DFT results

cubic Mg3Sb2 (Pn-3m) was studied in GGA-PBEsol, where its ρ_calc equals 3.639 g/cm^3, its avg. NN distance r_NN equals 2.862 Å, its lattice constant a equals 6.610 Å and its average nearest-neighbor distance at the 6-coordinate Sb site equals 2.862 Å. In the lab, Mg3Sb2 (α, P-3m1) shows a density of 4.088 g/cm³.

Within GGA-PBEsol, tetragonal AlBIn2N4 (I-4) is found to have a conduction-band effective mass of 0.21 mₑ.

Within SevenNet-l3i5 (machine-learned potential), orthorhombic CoGeNiSi (Pmm2) is found to have a lowest zone-center optical phonon frequency (negative if imaginary) of 53.48 cm-1.

Within PBE0@PBE, a 2D form of S2W is found to have a calculated direct gap E_g,dir of 2.971 eV.

monoclinic Al6As5Sb (Cm) was studied in GFN1-xTB (tight binding) (remark: without LO-TO splitting), where its ω_max(Γ) equals 377 cm-1.

Within GGA-PBE, monoclinic Fe4Ni3Pt (C2/m) (biaxially strained by +1.5% in the (001) plane, cell otherwise fixed) is found to have a magnetic moment of 1.65 μ_B/atom.

lithium niobite (LiNbO2) (biaxially strained by +1% in the (0001) plane, cell otherwise fixed) was studied in GGA-PBE, where its avg. NN distance r_NN equals 2.149 Å, its minimum distance from O to its nearest neighbors equals 2.147 Å and its maximum first-shell O–neighbour separation r_max equals 2.155 Å.

anatase O2Ti was studied in r2SCANh, where its calculated band-gap energy equals 3.34 eV. When it is measured, the band gap is 3.2 eV (anatase).

VCr2AlO6 (R3) (+1% biaxial strain in the (0001) plane) was studied in HSEsol (remark: not the ground state), where its calculated band-gap energy equals 3.11 eV.

YIn2GaO6 (R3) was studied in MACE-MPA-0 (machine-learned potential), where its lowest zone-center optical phonon frequency (negative if imaginary) equals 127.9 cm-1.

orthorhombic Cd3SeTe2 (Imm2) ((010)-plane biaxial strain: +0.75%) was studied in WC, where its conduction-band effective mass equals 0.05 mₑ.

WMo3S6Se2 (Cm) (at 6 GPa) was studied in r2SCAN+D3(BJ), where its lattice constant a equals 24.32 Å, its lattice constant b equals 3.152 Å, its c lattice constant equals 5.457 Å, its ρ_calc equals 6.692 g/cm^3, its avg. NN distance r_NN equals 2.403 Å and its minimum distance from Mo to its nearest neighbors equals 2.381 Å.

Within GGA-PBEsol, monoclinic GeNi3PtSi3 (Pm) is found to have an E_form of -0.56 eV/atom.

Pd was studied in GFN1-xTB (tight binding), where its Voigt–Reuss–Hill shear modulus equals 8.46 GPa, its modulus of elasticity (Hill average) equals 24.92 GPa, its stiffness matrix element C11 equals 151.0 GPa, its stiffness matrix element C12 equals 148.5 GPa, its stiffness matrix element C44 equals 22.53 GPa and its Poisson's ratio (Voigt–Reuss–Hill average) equals 0.472. When it is measured, the shear modulus is 43 GPa (polycrystal, 298 K, coarse-grained, ultrasonic), the Young's modulus is 112 GPa (fcc, 298 K), the C11 is 227.1 GPa (fcc, 298 K), the C12 is 177.1 GPa (single crystal, 293 K, ultrasonic), the C44 is 71.6 GPa (single crystal, 298 K) and the Poisson's ratio is 0.39 (fcc, 298 K, annealed).

trigonal AsSbTe5Ti2 (P3m1) was studied in GGA-PBE, where its average DOS within approximately ±0.2 eV of the Fermi level equals 0.773 states/eV per atom.

Within GGA-PBE, cubic AlCoMnNb (F-43m) (biaxially strained by -1.5% in the (001) plane, cell otherwise fixed) (remark: doubtful: it includes the strain energy of another functional's geometry) is found to have an E(ε) − E(0) of 24.59 meV per atom.